Computed values

formula, symmetry, case, theory, remark, result
Ir (iridium), "Fm-3m, cubic", "freestanding 1.09-nm-thick (110)-oriented thin film, thickness 8 ML, temperature 300 K, current direction [1-10]", r²SCAN, "not checked against measurements; a lower magnetic state may have been missed; magnetic here, unlike the bulk, perhaps spuriously; functionals differ widely on its moments", ballistic conductance normalised to width 21.6 G₀/nm; ballistic conductance per unit cross-sectional area 1.54 ×10¹⁵ S/m²; ballistic conductance per unit area relative to bulk 0.766; electrical conductivity normalized to the bulk value for the same constant relaxation time 0.570; percentage of ballistic conductance carried by majority-spin electrons 55 %
MoP (molybdenum monophosphide), "P-6m2, hexagonal", "freestanding 2.39-nm-thick (0001)-oriented thin film, 15 atomic layers, Mo-terminated on both sides, T = 300 K, transport along [11-20]", r²SCAN, not checked against measurements, ballistic conductance normalised to width 17.9 G₀/nm; ballistic conductance per unit cross-sectional area 0.581 ×10¹⁵ S/m²; ballistic conductance per unit area relative to bulk 0.968; electrical conductivity normalized to the bulk value for the same constant relaxation time 0.660
NiAl, Pm-3m, "free-standing 1.73 nm thick (111) film, 21 atomic layers, both faces Al-terminated, 300 K, current along [1-21]", RPBE on rescaled r2SCAN geometries, not checked against measurements, conductance per unit width in the ballistic limit (Fermi energy shifted by -0.2 eV) 16.7 G₀/nm; conductance per unit width in the ballistic limit (Fermi energy shifted by -0.1 eV) 15.8 G₀/nm; conductance per unit width in the ballistic limit (Fermi energy shifted by +0.1 eV) 17.3 G₀/nm; conductance per unit width in the ballistic limit (Fermi energy shifted by +0.2 eV) 14.4 G₀/nm
Ag, Fm-3m, "free-standing 0.73 nm thick (110) film, 5 atomic layers, 300 K, current along [1-10]", r²SCAN, not checked against measurements, ballistic conductance normalised to width 8.90 G₀/nm; ballistic conductance per unit cross-sectional area 0.950 ×10¹⁵ S/m²; ballistic conductance per unit area relative to bulk 1.05; electrical conductivity normalized to the bulk value for the same constant relaxation time 1.04
Rh (elemental rhodium), "Fm-3m, cubic", "freestanding 0.66-nm-thick (111)-oriented thin film, 3 atomic planes, ordered array of 8 Cl adatoms per nm² on the upper surface, at 300 K, current flow in the [10-1] direction", r²SCAN, not checked against measurements; the adsorbed atoms are so close that they probably repel and overlap, conductance per unit width in the ballistic limit (Fermi energy shifted by -0.2 eV) 14.0 G₀/nm; conductance per unit width in the ballistic limit (Fermi energy shifted by -0.1 eV) 14.1 G₀/nm; conductance per unit width in the ballistic limit (Fermi energy shifted by +0.1 eV) 12.4 G₀/nm; conductance per unit width in the ballistic limit (Fermi energy shifted by +0.2 eV) 12.6 G₀/nm
MoSi2 (moly disilicide), "I4/mmm, tetragonal", "freestanding 2.96-nm-thick (101)-oriented thin film, 30-atomic-layer slab, both surfaces Si-terminated, unrelaxed spacing of 0.99 Å to the subsurface Mo layer, T = 300 K, transport along [1-1-1]", PBEsol on rescaled r2SCAN geometries, not checked against measurements, conductance per unit width in the ballistic limit (Fermi energy shifted by -0.2 eV) 7.98 G₀/nm; conductance per unit width in the ballistic limit (Fermi energy shifted by -0.1 eV) 8.16 G₀/nm; conductance per unit width in the ballistic limit (Fermi energy shifted by +0.1 eV) 7.99 G₀/nm; conductance per unit width in the ballistic limit (Fermi energy shifted by +0.2 eV) 6.82 G₀/nm
Ru, P63/mmc, "free-standing 2.35 nm thick (0001) film, 11 atomic layers, 300 K, current along [11-20]", PBEsol + non-self-consistent spin-orbit coupling on rescaled r2SCAN geometries, not checked against measurements, conductance per unit width in the ballistic limit (Fermi energy shifted by -0.2 eV) 44.5 G₀/nm; conductance per unit width in the ballistic limit (Fermi energy shifted by -0.1 eV) 44.3 G₀/nm; conductance per unit width in the ballistic limit (Fermi energy shifted by +0.1 eV) 48.3 G₀/nm; conductance per unit width in the ballistic limit (Fermi energy shifted by +0.2 eV) 49.3 G₀/nm
NiSi, Pnma, "free-standing 3.06 nm thick (001) film, 44 atomic layers, both faces Si-terminated and cut 0.59 Å above the next Ni layer, 300 K, current along [100]", r²SCAN, not checked against measurements; a slightly lower magnetic state may exist, ballistic conductance normalised to width 21.5 G₀/nm; ballistic conductance per unit cross-sectional area 0.543 ×10¹⁵ S/m²; ballistic conductance per unit area relative to bulk 0.838; electrical conductivity normalized to the bulk value for the same constant relaxation time 0.700
ZrN, Fm-3m, "free-standing 0.46 nm thick (100) film, 2 atomic layers, 300 K, current along [011]", r²SCAN, not checked against measurements, conductance per unit width in the ballistic limit (Fermi energy shifted by -0.2 eV) 6.86 G₀/nm; conductance per unit width in the ballistic limit (Fermi energy shifted by -0.1 eV) 7.49 G₀/nm; conductance per unit width in the ballistic limit (Fermi energy shifted by +0.1 eV) 8.09 G₀/nm; conductance per unit width in the ballistic limit (Fermi energy shifted by +0.2 eV) 8.46 G₀/nm
Cu, Fm-3m, "free-standing 3.1 nm thick (111) film, 15 atomic layers, with 9 H atoms/nm² adsorbed in an ordered layer on the top face, 300 K, current along [1-21]", PBEsol on rescaled r2SCAN geometries, not checked against measurements, conductance per unit width in the ballistic limit (Fermi energy shifted by -0.2 eV) 37.2 G₀/nm; conductance per unit width in the ballistic limit (Fermi energy shifted by -0.1 eV) 36.5 G₀/nm; conductance per unit width in the ballistic limit (Fermi energy shifted by +0.1 eV) 34.8 G₀/nm; conductance per unit width in the ballistic limit (Fermi energy shifted by +0.2 eV) 34.4 G₀/nm
Co (cobalt metal), "P63/mmc, hexagonal", "freestanding 0.2-nm-thick (0001)-oriented thin film, 1-atomic-layer slab, [1-100] transport direction, 300 K", RPBE on rescaled PBEsol geometries, not checked against measurements, ballistic conductance normalised to width 7.69 G₀/nm; ballistic conductance per unit cross-sectional area 2.94 ×10¹⁵ S/m²; ballistic conductance per unit area relative to bulk 2.84; electrical conductivity normalized to the bulk value for the same constant relaxation time 2.98; percentage of ballistic conductance carried by majority-spin electrons 21 %
Os (osmium), "P63/mmc, hexagonal", "freestanding 1.51-nm-thick (0001)-oriented thin film, thickness 7 ML, temperature 300 K, current direction [11-20]", PBEsol on rescaled r2SCAN geometries, not checked against measurements, ballistic conductance normalised to width 26.7 G₀/nm; ballistic conductance per unit cross-sectional area 1.38 ×10¹⁵ S/m²; ballistic conductance per unit area relative to bulk 1.16; electrical conductivity normalized to the bulk value for the same constant relaxation time 1.03
CoSi2 (cobalt disilicide), "Fm-3m, cubic", "freestanding 0.82-nm-thick (111)-oriented thin film, 8 atomic layers, symmetric Si termination, as-cut d_12 = 1.53 Å to the subsurface Si layer, T = 300 K, I ∥ [10-1]", RPBE on rescaled r2SCAN geometries, not checked against measurements, ballistic conductance normalised to width 6.21 G₀/nm; ballistic conductance per unit cross-sectional area 0.581 ×10¹⁵ S/m²; ballistic conductance per unit area relative to bulk 0.742; electrical conductivity normalized to the bulk value for the same constant relaxation time 0.668
Ta (elemental tantalum), "Im-3m, cubic", "freestanding 0.23-nm-thick (110)-oriented thin film, 1-atomic-layer slab, [001] transport direction, 300 K", PBEsol + non-self-consistent spin-orbit coupling on rescaled r2SCAN geometries, not checked against measurements, conductance per unit width in the ballistic limit (Fermi energy shifted by -0.2 eV) 7.43 G₀/nm; conductance per unit width in the ballistic limit (Fermi energy shifted by -0.1 eV) 5.81 G₀/nm; conductance per unit width in the ballistic limit (Fermi energy shifted by +0.1 eV) 7.88 G₀/nm; conductance per unit width in the ballistic limit (Fermi energy shifted by +0.2 eV) 7.93 G₀/nm
AlIr, "Pm-3m, cubic", "freestanding 0.43-nm-thick (111)-oriented thin film, 5 atomic layers, Al-terminated on both sides, T = 300 K, transport along [1-21]", r²SCAN, not checked against measurements, ballistic conductance normalised to width 4.19 G₀/nm; ballistic conductance per unit cross-sectional area 0.752 ×10¹⁵ S/m²; ballistic conductance per unit area relative to bulk 2.43; electrical conductivity normalized to the bulk value for the same constant relaxation time 1.59
TaN, P-6m2, "free-standing 0.72 nm thick (0001) film, 5 atomic layers, both faces Ta-terminated, with 6.7 N atoms/nm² adsorbed in an ordered layer on the top face, 300 K, current along [11-20]", PBEsol on rescaled r2SCAN geometries, not checked against measurements, ballistic conductance normalised to width 7.28 G₀/nm; ballistic conductance per unit cross-sectional area 0.786 ×10¹⁵ S/m²; ballistic conductance per unit area relative to bulk 16.9; electrical conductivity normalized to the bulk value for the same constant relaxation time 15.4
RuSi (ruthenium monosilicide), "Pm-3m, cubic", "freestanding 1.02-nm-thick (100)-oriented thin film, 7 atomic layers, Si-terminated on both sides, T = 300 K, transport along [010]", PBEsol + non-self-consistent spin-orbit coupling on rescaled r2SCAN geometries, not checked against measurements; functionals differ widely on its moments, conductance per unit width in the ballistic limit (Fermi energy shifted by -0.2 eV) 9.38 G₀/nm; conductance per unit width in the ballistic limit (Fermi energy shifted by -0.1 eV) 11.0 G₀/nm; conductance per unit width in the ballistic limit (Fermi energy shifted by +0.1 eV) 10.9 G₀/nm; conductance per unit width in the ballistic limit (Fermi energy shifted by +0.2 eV) 10.4 G₀/nm
CoAl (cobalt monoaluminide), "Pm-3m, cubic", "freestanding 1.27-nm-thick (100)-oriented thin film, 9 atomic layers, Al-terminated on both sides, T = 300 K, transport along [010]", GGA-PBEsol, not checked against measurements, ballistic conductance normalised to width 10.3 G₀/nm; ballistic conductance per unit cross-sectional area 0.627 ×10¹⁵ S/m²; ballistic conductance per unit area relative to bulk 1.29; electrical conductivity normalized to the bulk value for the same constant relaxation time 1.26; percentage of ballistic conductance carried by majority-spin electrons 71 %
TiAl, P4/mmm, "free-standing 0.61 nm thick (001) film, indices of the four-atom cell, 3 atomic layers, both faces Al-terminated, 300 K, current along [100]", RPBE on rescaled r2SCAN geometries, not checked against measurements, ballistic conductance normalised to width 2.89 G₀/nm; ballistic conductance per unit cross-sectional area 0.364 ×10¹⁵ S/m²; ballistic conductance per unit area relative to bulk 0.428; electrical conductivity normalized to the bulk value for the same constant relaxation time 0.391
Al3Sc (scandium trialuminide), "Pm-3m, cubic", "freestanding 3.06-nm-thick (100)-oriented thin film, 15 atomic layers, Al-terminated on both sides, T = 300 K, transport along [010]", r²SCAN, not checked against measurements, conductance per unit width in the ballistic limit (Fermi energy shifted by -0.2 eV) 21.1 G₀/nm; conductance per unit width in the ballistic limit (Fermi energy shifted by -0.1 eV) 20.5 G₀/nm; conductance per unit width in the ballistic limit (Fermi energy shifted by +0.1 eV) 20.0 G₀/nm; conductance per unit width in the ballistic limit (Fermi energy shifted by +0.2 eV) 19.0 G₀/nm
RuAl (ruthenium monoaluminide), "Pm-3m, cubic", "freestanding 0.42-nm-thick (110)-oriented thin film, thickness 2 ML, temperature 300 K, current direction [001]", RPBE on rescaled r2SCAN geometries, not checked against measurements, ballistic conductance normalised to width 4.95 G₀/nm; ballistic conductance per unit cross-sectional area 0.898 ×10¹⁵ S/m²; ballistic conductance per unit area relative to bulk 0.724; electrical conductivity normalized to the bulk value for the same constant relaxation time 0.499
CuAl2 (copper dialuminide), "I4/mcm, tetragonal", "freestanding 3.11-nm-thick (110)-oriented thin film, 29 atomic layers, symmetric Al termination, as-cut d_12 = 1.35 Å to the subsurface Al layer, T = 300 K, I ∥ [001]", r²SCAN, not checked against measurements, conductance per unit width in the ballistic limit (Fermi energy shifted by -0.2 eV) 32.8 G₀/nm; conductance per unit width in the ballistic limit (Fermi energy shifted by -0.1 eV) 35.1 G₀/nm; conductance per unit width in the ballistic limit (Fermi energy shifted by +0.1 eV) 35.6 G₀/nm; conductance per unit width in the ballistic limit (Fermi energy shifted by +0.2 eV) 34.6 G₀/nm
TaAs (tantalum monoarsenide), "I41md, tetragonal", "freestanding 0.59-nm-thick (001)-oriented thin film, Ta-terminated upper face, dissimilar lower face, 4 atomic layers, 300 K, current flow along the in-plane <100> axis of lower conductance", RPBE on rescaled r2SCAN geometries, not checked against measurements, ballistic conductance normalised to width 3.34 G₀/nm; ballistic conductance per unit cross-sectional area 0.438 ×10¹⁵ S/m²; ballistic conductance per unit area relative to bulk 10.8; electrical conductivity normalized to the bulk value for the same constant relaxation time 6.44; percentage of ballistic conductance carried by majority-spin electrons 61 %
Mo2N (dimolybdenum nitride), "I41/amd, tetragonal", "freestanding 0.4-nm-thick (001)-oriented thin film, 6 atomic layers, 300 K, current along the more conductive in-plane <100> axis", PBEsol + non-self-consistent spin-orbit coupling on rescaled r2SCAN geometries, not checked against measurements, conductance per unit width in the ballistic limit (Fermi energy shifted by -0.2 eV) 3.18 G₀/nm; conductance per unit width in the ballistic limit (Fermi energy shifted by -0.1 eV) 3.47 G₀/nm; conductance per unit width in the ballistic limit (Fermi energy shifted by +0.1 eV) 5.32 G₀/nm; conductance per unit width in the ballistic limit (Fermi energy shifted by +0.2 eV) 5.21 G₀/nm